a (11-20)-oriented ZnGdSi surface (space group No. 187) (d_slab = 6.1 Å) was studied in PET-OMat-S (machine-learned potential), where its surface energy equals 1.38 J/m2.